First-principles data

Ba2CuScO4 (space group P4/mmm) / r2SCAN+U / elongation ratio of the Wulff shape 1.19 / ECS flatness 1 / percentage of total facet area from the dominant form in the equilibrium morphology 46 % / Wulff-shape surface energy Σγ_hkl A_hkl/ΣA_hkl 0.94 J m-2 / E_f of a 5 nm nanoparticle -2.745 eV atom⁻¹ / degree of sphericity of the equilibrium crystal habit 0.948
Sc2Hf3N4 (space group C2/m) / r2SCAN / cell volume per atom 12.8 Å³/atom
Ca8CrNb7O24(O2)4 (space group P1) / r2SCAN (remark: the magnetic order is undecided) / maximum on-site magnetic moment 0.85 Bohr magnetons / μ0M 0.02 T / min(E_non-FM) − EFM 0.0 meV per magnetic atom
MoCoP2 (space group P63/mmc), (10-10) surface, no spin / PBEsol / surface energy γ 2.26 J m-2